Computed values

crystal & space group & functional & calculated band gap [eV] \\
\hline
La$_6$MoO$_{12}$ & R$\bar{3}$ & HSE06 hybrid DFT & 3.72 \\
SrGe(PO4)2 & C2/m & HSE06 hybrid DFT & 6.45 \\
ZnGeO$_3$ ilmenite & - & HSE06 hybrid DFT & 4.14 \\
Y6MnSi2S14 & P3 & HSE06 hybrid DFT & 2.49 \\
CdZn$_2$S$_3$ & Cmc2$_1$ & r2SCANh & 2.92 \\
Fe4CoGa & P4/mmm & r2SCAN meta-GGA & 0.00 \\
ZnAlAsS & R3m & HSE06 hybrid DFT & 2.27 \\
KC2O2N5 & P21/c & HSE06 hybrid DFT & 3.88 \\
Ta5NbC6 & C2/m & r2SCAN meta-GGA & 0.00 \\
LuMoO$_4$ & C2/c & HSE06 hybrid DFT & 1.49 \\
NiSi$_3$P$_4$ & I$\bar{4}$2m & HSE06 hybrid DFT & 0.91 \\
MnVO4 & Imma & HSE06 hybrid DFT & 2.55 \\